PBEsol gives SnCd2GeP2Sb2 (C2, no. 5) a shear modulus (VRH average) of 23.74 GPa, an aggregate Young's modulus Y (VRH) of 62.10 GPa, a Voigt-Reuss-Hill Poisson ratio ν_VRH of 0.308, a polycrystalline longitudinal sound velocity of 3.981 km s⁻¹, a transverse sound velocity vt of the polycrystalline aggregate of 2.098 km s⁻¹ and a Debye characteristic temperature from elastic data of 230.6 K.